Calculated properties

| compound | method | remark | result |
|---|---|---|---|
| glassy Hf₀.₆Zr₀.₂₈Si₀.₁₂O₂ | r2SCAN+rVV10 | a learned potential made the glass; this method failed its lab check; its conductivities tend to be low | Allen-Feldman thermal conductivity (100 K) 0.401 W/(m K); Allen-Feldman thermal conductivity (150 K) 0.564 W/(m K); Allen-Feldman thermal conductivity (200 K) 0.688 W/(m K); Allen-Feldman thermal conductivity (250 K) 0.777 W/(m K); Allen-Feldman thermal conductivity (400 K) 0.921 W/(m K); Allen-Feldman thermal conductivity (500 K) 0.966 W/(m K) |
| glassy Ge₃₁Se₂₁Te₄₈ | r2SCAN+rVV10 | a learned potential made the glass; this method failed its lab check; its conductivities tend to be low | Allen-Feldman thermal conductivity (600 K) 0.126 W/(m K) |
| amorphous Sb37Te55Se8 | r2SCAN+rVV10 | a learned potential made the glass; this method failed its lab check; its conductivities tend to be low | Allen-Feldman thermal conductivity (100 K) 0.158 W/(m K); Allen-Feldman thermal conductivity (150 K) 0.164 W/(m K); Allen-Feldman thermal conductivity (200 K) 0.167 W/(m K); Allen-Feldman thermal conductivity (250 K) 0.168 W/(m K); Allen-Feldman thermal conductivity (400 K) 0.170 W/(m K); Allen-Feldman thermal conductivity (500 K) 0.170 W/(m K) |
| glassy Na₀.₃₄Al₀.₃₁Si₀.₂Mg₀.₁₅O₁.₁₈₅ | r2SCAN+rVV10 | a learned potential made the glass; this method failed its lab check; its conductivities tend to be low | Allen-Feldman thermal conductivity (100 K) 0.485 W/(m K); Allen-Feldman thermal conductivity (150 K) 0.672 W/(m K); Allen-Feldman thermal conductivity (200 K) 0.794 W/(m K); Allen-Feldman thermal conductivity (250 K) 0.877 W/(m K); Allen-Feldman thermal conductivity (400 K) 1.01 W/(m K); Allen-Feldman thermal conductivity (500 K) 1.05 W/(m K) |
| glassy Al₀.₆₆Ta₀.₂₁Hf₀.₁₃O₁.₇₇₅ | r2SCAN+rVV10 | a learned potential made the glass; this method failed its lab check; its conductivities tend to be low | Allen-Feldman thermal conductivity (100 K) 0.380 W/(m K); Allen-Feldman thermal conductivity (150 K) 0.586 W/(m K); Allen-Feldman thermal conductivity (200 K) 0.752 W/(m K); Allen-Feldman thermal conductivity (250 K) 0.879 W/(m K); Allen-Feldman thermal conductivity (400 K) 1.10 W/(m K); Allen-Feldman thermal conductivity (500 K) 1.17 W/(m K) |
| amorphous Al51Mg29Y20 oxynitride with 11% N | r2SCAN+rVV10 | a learned potential made the glass; this method failed its lab check; its conductivities tend to be low | Allen-Feldman thermal conductivity (600 K) 1.39 W/(m K) |
| glassy Si₀.₇₂Ca₀.₁₇Y₀.₁₁OxNy (N/(N+O) = 0.39) | r2SCAN+rVV10 | a learned potential made the glass; this method failed its lab check; its conductivities tend to be low | Allen-Feldman thermal conductivity (600 K) 1.08 W/(m K) |
| glassy Al–Hf–Si–La–O (20.1 at.% Al, 9.7 at.% Hf, 4.5 at.% Si, 3 at.% La and 62.8 at.% O) | r2SCAN+rVV10 | a learned potential made the glass; this method failed its lab check; its conductivities tend to be low | Allen-Feldman thermal conductivity (600 K) 1.08 W/(m K) |
| amorphous Ge30Te26S24Se20 | r2SCAN+rVV10 | a learned potential made the glass; this method failed its lab check; its conductivities tend to be low | Allen-Feldman thermal conductivity (100 K) 0.127 W/(m K); Allen-Feldman thermal conductivity (150 K) 0.135 W/(m K); Allen-Feldman thermal conductivity (200 K) 0.138 W/(m K); Allen-Feldman thermal conductivity (250 K) 0.140 W/(m K); Allen-Feldman thermal conductivity (400 K) 0.143 W/(m K); Allen-Feldman thermal conductivity (500 K) 0.143 W/(m K) |
| glassy Ge₄₆Se₅₄ | r2SCAN+rVV10 | a learned potential made the glass; this method failed its lab check; its conductivities tend to be low | Allen-Feldman thermal conductivity (600 K) 0.197 W/(m K) |
| glassy La₀.₃₃Ta₀.₂₉Ti₀.₂Ge₀.₁₈O₁.₉₈ | r2SCAN+rVV10 | a learned potential made the glass; this method failed its lab check; its conductivities tend to be low | Allen-Feldman thermal conductivity (100 K) 0.376 W/(m K); Allen-Feldman thermal conductivity (150 K) 0.502 W/(m K); Allen-Feldman thermal conductivity (200 K) 0.593 W/(m K); Allen-Feldman thermal conductivity (250 K) 0.658 W/(m K); Allen-Feldman thermal conductivity (400 K) 0.765 W/(m K); Allen-Feldman thermal conductivity (500 K) 0.799 W/(m K) |
| glassy Hf₀.₈₅Sc₀.₁₅OxNy (N/(N+O) = 0.5) | r2SCAN+rVV10 | a learned potential made the glass; this method failed its lab check; its conductivities tend to be low | Allen-Feldman thermal conductivity (100 K) 0.396 W/(m K); Allen-Feldman thermal conductivity (150 K) 0.540 W/(m K); Allen-Feldman thermal conductivity (200 K) 0.652 W/(m K); Allen-Feldman thermal conductivity (250 K) 0.736 W/(m K); Allen-Feldman thermal conductivity (400 K) 0.874 W/(m K); Allen-Feldman thermal conductivity (500 K) 0.917 W/(m K) |
| glassy Ga₂₆Ge₁₂Se₆₂ | r2SCAN+rVV10 | a learned potential made the glass; this method failed its lab check; its conductivities tend to be low | Allen-Feldman thermal conductivity (600 K) 0.195 W/(m K) |
| glassy Ge₂₅Sb₂₀Si₇Te₄₈ | r2SCAN+rVV10 | a learned potential made the glass; this method failed its lab check; its conductivities tend to be low | Allen-Feldman thermal conductivity (600 K) 0.143 W/(m K) |
| glassy In₀.₅Si₀.₃Zn₀.₂O₁.₅₅ | r2SCAN+rVV10 | a learned potential made the glass; this method failed its lab check; its conductivities tend to be low | Allen-Feldman thermal conductivity (100 K) 0.387 W/(m K); Allen-Feldman thermal conductivity (150 K) 0.493 W/(m K); Allen-Feldman thermal conductivity (200 K) 0.562 W/(m K); Allen-Feldman thermal conductivity (250 K) 0.609 W/(m K); Allen-Feldman thermal conductivity (400 K) 0.685 W/(m K); Allen-Feldman thermal conductivity (500 K) 0.710 W/(m K) |
| glassy Si₀.₈₃Li₀.₁₇O₁.₇₄₅ | r2SCAN+rVV10 | a learned potential made the glass; this method failed its lab check; its conductivities tend to be low | Allen-Feldman thermal conductivity (600 K) 1.14 W/(m K) |